First-principles data

According to HISS+SOC, PtRhB2 (space group F222, #22) (remark: doubtful: the cell and its end members may not have kept one structure) has a formation energy referenced to the I4/mmm phases of PtB and RhB of 18.54 meV/atom.